1. Heusler MgPd2Sb: DFT (r2SCAN) plasma energy 5.85 eV, Fermi velocity v_F (rms) 8.66 ×10⁵ m/s, resistivity–mean free path product (ρλ) 12.4 ×10⁻¹⁶ Ω m²
2. K2UI2Cl4 (space group #12): r2SCAN+U formation energy -1.9 eV/atom